Within DFT (PBEsol), As2 Ga4 In1 P3 [R3m] is found to have an electron effective mass of 0.07 mₑ. Mg2 O1 Ra1 S2 [Immm] was studied in HSE06 hybrid DFT, where its theoretical direct gap E$_{g}$,dir equals 3.229 eV. Within optB88-vdW, Al2 In1 Ni3 [P4/mmm] is found to have a density of electronic states g(E) within roughly 0.2 eV on either side of the Fermi level of 0.373 states/eV per atom. Within DFT-LDA, Au1 Ca4 Cu1 [I422] (+2% biaxial strain in the (001) plane) is found to have a density of electronic states g(E) within roughly 0.2 eV on either side of the Fermi level of 0.750 states/eV per atom. Cu2 P1 S4 [I-42m] (+2.4% biaxial strain in the (001) plane, other dimensions held) was studied in DFT (PBEsol), where its lowest q = 0 optical phonon frequency ν$_{opt}$ (minus sign if imaginary) equals 90.07 cm-1. ordered Fe$_{2}$Sb$_{0.5}$As$_{0.5}$ [Imma] was studied in DFT (PBEsol), where its mean atomic volume equals 14 Å^3/atom. Ta3Pd2 [I4/mmm] (on the lattice of V3Pd2) was studied in r2SCAN meta-GGA, where its avg. NN distance r$_{NN}$ equals 2.590 Å and its mean first-shell distance at the Ta site equals 2.745 Å. AuGeAs [C2] was studied in DFT (PBEsol), where its maximum phonon frequency at Γ (simulation cell) equals 260.1 cm-1. LaY2Cu3O6 [C2/m] was studied in DFT (PBEsol), where its mean atomic volume equals 16 Å^3/atom. Ir5 Re1 [Cmmm] was studied in r2SCAN meta-GGA, where its heat of formation equals -0.1 eV atom⁻¹. ordered Ti$_{0.5}$Zr$_{0.5}$Cu [P4mm] (on the lattice of HfZrCu2) was studied in DFT (PBEsol), where its density of electronic states g(E) within roughly 0.2 eV on either side of the Fermi level equals 0.679 states/eV per atom and its mean Fermi velocity ⟨v$_{F}$⟩ equals 3.860 10⁵ m/s. La1 Pd4 Zn1 [Cmmm] (-3% biaxial strain in the (100) plane) was studied in HISS, where its mean atomic volume equals 18 Å^3/atom. Within DFT (PBEsol), Cu2 Ge1 S3 [Cmc2$_{1}$] is found to have a bulk elastic modulus of 86 GPa. Within r2SCAN meta-GGA, Li1 Lu1 S2 [R-3m] is found to have a heat of formation of -2.1 eV atom⁻¹. Within vdW-DF3-opt1, Ni2 V3 [I4/mmm] (+1% uniaxial strain along [001]) is found to have a density of electronic states g(E) within roughly 0.2 eV on either side of the Fermi level of 0.904 states/eV per atom, an energy relative to the unstrained structure of 1.065 meV/atom and a σ (uniaxial, tension positive) of 3.067 GPa. Within DFT-LDA, Hf1 Mg3 N6 Ti1 Zr1 [C2] is found to have an orientationally averaged electronic relative permittivity ε$_{r}$,∞ of 9.657 and a direction-averaged n(0) of 3.108. Be1 O1 [Pm-3n] (at 5 GPa) was studied in PBE0, where its theoretical direct gap E$_{g}$,dir equals 7.924 eV. When Be1 O1 (P63mc) at ambient pressure is measured, the band gap is 10.4 eV. Rh5 Zn1 [Cmmm] was studied in PET-OMAD-S (machine-learned potential), where its mean atomic volume equals 13 Å^3/atom. Within rSCAN, O3 Pt2 S3 Si2 [Cm] is found to have an electron effective mass of 0.81 mₑ. KRhF6 [R-3] (at 5 GPa) was studied in HSE06 hybrid DFT, where its maximum local spin moment equals 1.181 μ_B. Within r2SCAN+SOC, Ag1 V5 [Cmmm] is found to have a mean atomic volume of 14 Å^3/atom. Within r2SCAN meta-GGA, Au2 In1 Y3 [P4/mmm] (remark: without LO-TO splitting) is found to have a highest-frequency Γ mode without LO–TO splitting of 168 cm-1. chalcopyrite ZnSiP2 [I-42d] (-1% biaxial strain in the (100) plane) was studied in DFT (PBEsol), where its energy relative to the unstrained structure equals 2.002 meV/atom and its average in-plane stress (σ$_{xx}$ + σ$_{yy}$)/2 (tensile > 0) equals -1.553 GPa. Within DFT (PBEsol), Mg1 Pb4 S5 [R-3m] is found to have a heat of formation of -0.7 eV atom⁻¹.